We ran v2-sregTM on Cu1 Ga2 Mn1 Pd4 (P4/mmm) and found that its density of states within about 0.4 eV of the Fermi level is 0.391 states/eV per atom and its largest spin moment on one atom is 3.813 μB.